LDA+U gives cubic cesium manganese trichloride (+3% biaxial strain in the (001) plane) a net magnetic moment of 0.0 μB per atom.
rMS-RPBEl predicts that Pt3Ni4Cu (I4/mmm) has a net magnetic moment of 0.5 μB per atom.
HSE predicts that Fe7Ni (No. 47) (-1.5% biaxial strain in the (001) plane) has a net magnetic moment of 2.7 μB per atom.
GGA-PBEsol predicts that CoCu2 (No. 164) has a net magnetic moment of 0.5 μB per atom.